Calculated properties

According to DFT (PBEsol), rutile-structured TiO2 with 1 lead substituted for titanium and 1 missing oxygen atom per 16 formula units (most stable of the configurations tested, unstressed, monoclinic Cm, axes as in ideal rutile with a ≤ b) (remark: not checked against measurements; the rutile cell is partly reconstructed; the rutile cell can't hold a distortion that may lower it; undoped rutile TiO2 comes out much too soft; includes local shifts around the defects) has an average polar displacement of Ti along a of 0.008 Å, an average Ti polar off-centering along b of 0.008 Å and a mean Ti polar displacement along the c axis of 0.044 Å.
At the r2SCAN+rVV10 level, rutile TiO2 with 2 Al for Ti and 1 O vacancy in 8 formula units (lowest arrangement found, (110) film at 0% biaxial strain, space group Cm, the ideal rutile cell's axes a ≤ b) (remark: not checked against measurements; undoped rutile TiO2 comes out much too soft; includes local shifts around the defects) shows an average polar displacement of Ti along a of 0.038 Å, an average Ti polar off-centering along b of 0.038 Å, a mean Ti polar displacement along the c axis of 0.042 Å and an ionic polarisation using formal charges of 12.4 μC cm⁻².
According to r2SCAN+rVV10, rutile-structured TiO2 with 2 lanthanum substituted for titanium and 1 missing oxygen atom per 8 formula units (lowest-energy configuration found, (110) film under -2% biaxial strain, space group P1, ideal rutile axes with a ≤ b) (remark: not checked against measurements; the rutile cell is probably only metastable; the rutile cell is partly reconstructed; for one orientation of the dopants; undoped rutile TiO2 comes out much too soft; includes local shifts around the defects) has an average polar displacement of Ti along a of 0.035 Å, an average Ti polar off-centering along b of 0.023 Å, a mean Ti polar displacement along the c axis of 0.034 Å and an ionic polarisation using formal charges of 6.3 μC cm⁻².
According to r2SCAN+rVV10, an anatase TiO2 supercell of 8 formula units with 1 V substituting for Ti and 1 N for O (most stable configuration found, fully relaxed cell, Cm symmetry, parent anatase axes a ≤ b) (remark: not checked against measurements; includes local shifts around the defects) has an average polar displacement of Ti along a of 0.000 Å, an average Ti polar off-centering along b of 0.002 Å, a mean Ti polar displacement along the c axis of 0.007 Å and an ionic polarisation using formal charges of 9.2 μC cm⁻².
According to DFT (PBEsol), Ca-substituted perovskite SrTiO3 (4 Ca on Sr sites per 8 formula units) ((111) layer, ε_biaxial = 0%, one quasi-random configuration, SG P1, pseudocubic setting with a ≤ b ≤ c) (remark: not checked against measurements; the perovskite cell's tilts and polarity may come from its cation order; omits the quantum motion that keeps real SrTiO3 non-polar; includes local shifts around the defects) has an average polar displacement of Ti along a of 0.000 Å, an average Ti polar off-centering along b of 0.034 Å and a mean Ti polar displacement along the c axis of 0.149 Å.
According to DFT (PBEsol), perovskite CaTiO3 with 1 Ti vacancy and 2 O vacancies in 8 formula units (lowest arrangement found, stress-free, space group P1, pseudocubic axes a ≤ b ≤ c) (remark: not checked against measurements; includes local shifts around the defects) has an average polar displacement of Ti along a of 0.064 Å, an average Ti polar off-centering along b of 0.038 Å and a mean Ti polar displacement along the c axis of 0.004 Å.
At the DFT-LDA level, rutile-structured TiO2 with 1 zinc substituted for titanium and 1 missing oxygen atom per 16 formula units (most stable of the configurations tested, unstressed, monoclinic Cm, axes as in ideal rutile with a ≤ b) (remark: not checked against measurements; undoped rutile TiO2 comes out much too soft; includes local shifts around the defects) shows an average polar displacement of Ti along a of 0.021 Å, an average Ti polar off-centering along b of 0.021 Å and a mean Ti polar displacement along the c axis of 0.040 Å.
At the r2SCAN+rVV10 level, rutile TiO2 with 2 Y for Ti and 1 O vacancy in 8 formula units (lowest arrangement found, (101) film clamped to the lattice of IrO2, space group P1, the ideal rutile cell's axes) (remark: not checked against measurements; the rutile cell is partly reconstructed; undoped rutile TiO2 comes out much too soft; includes local shifts around the defects) shows an average polar displacement of Ti along a of 0.077 Å, an average Ti polar off-centering along b of 0.137 Å and a mean Ti polar displacement along the c axis of 0.048 Å.
According to DFT (PBEsol), rutile-structured TiO2 with 2 aluminum substituted for titanium and 1 missing oxygen atom per 8 formula units (P1 configuration, lowest in energy of those found, (101) film with in-plane lattice 50% of the way from unstrained to RuO2-matched, ideal rutile setting) (remark: not checked against measurements; undoped rutile TiO2 comes out much too soft; includes local shifts around the defects) has an average polar displacement of Ti along a of 0.041 Å, an average Ti polar off-centering along b of 0.040 Å, a mean Ti polar displacement along the c axis of 0.045 Å and an ionic polarisation using formal charges of 13.2 μC cm⁻².
At the DFT (PBEsol) level, perovskite-type SrTiO3 in which lanthanum replaces 4 of the strontium atoms and scandium replaces 4 of the titanium atoms in 8 formula units (space group P1, single quasi-random configuration, relaxed stress-free cell, referred to pseudocubic axes a ≤ b ≤ c) (remark: not checked against measurements; omits the quantum motion that keeps real SrTiO3 non-polar; includes local shifts around the defects) shows an average polar displacement of Ti along a of 0.050 Å, an average Ti polar off-centering along b of 0.042 Å and a mean Ti polar displacement along the c axis of 0.065 Å.
According to DFT-LDA, a rutile TiO2 supercell (8 formula units) with 1 Er substituting for Ti and 1 F for O (most stable of the configurations tested, unstressed, monoclinic Cm, axes as in ideal rutile with a ≤ b) (remark: not checked against measurements; undoped rutile TiO2 comes out much too soft; includes local shifts around the defects) has an average polar displacement of Ti along a of 0.000 Å, an average Ti polar off-centering along b of 0.000 Å and a mean Ti polar displacement along the c axis of 0.004 Å.
According to DFT-LDA, an anatase TiO2 supercell of 16 formula units with 1 Sc substituting for Ti and 1 F for O (lowest-energy configuration found, zero stress, space group Pmm2, ideal anatase axes a ≤ b) (remark: not checked against measurements; includes local shifts around the defects) has an average polar displacement of Ti along a of 0.000 Å, an average Ti polar off-centering along b of 0.000 Å, a mean Ti polar displacement along the c axis of 0.011 Å and an ionic polarisation using formal charges of 1.5 μC cm⁻².